## tetragonal Au4Ir12TaY15 (I4mm, no. 107)
HSE06 results
density of states within about 0.4 eV of the Fermi level: 0.444 states/eV per atom